Computed values

| formula | system | method | remark | result |
|---|---|---|---|---|
| interstitial hydrogen close to the interface between Al2O3 and Al0.25Ga0.75N(0001) | 5.0 Å into the amorphous Al2O3 from interface 1, the Ga face, (0001), of Al0.25Ga0.75N against Al2O3, bonded to 1 O at charge +1, bonded to 2 Al at charge -1 | HISS | one site in one model; one charge is only metastable; the H stays a proton, with its electrons on the stack's own atoms; the same calculation in HSE06 missed its lab check | Fermi level position above the Al0.25Ga0.75N VBM where the stable charge state changes between +1 and 0 5.34 eV |
| N vacancy near the interface of a Si3N4 layer on the polar faces of Al0.25Ga0.75N | 5.3 Å into the amorphous Si3N4 from interface 2, the N face, (000-1), of Al0.25Ga0.75N against Si3N4, at a site bonded to 3 Si | HSE06 | one site in one model; a metastable level; includes a wider rearrangement of the stack; not converged with the cell's size; this method missed its lab check | Fermi level position above the Al0.25Ga0.75N VBM where the stable charge state changes between +3 and +2 2.20 eV; EC − Et (+3/+2, Al0.25Ga0.75N) 1.52 eV; defect level (+3/+2) above EV of a-Si3N4 1.50 eV; depth of the (+3/+2) defect level below the conduction band edge of amorphous Si3N4 2.95 eV |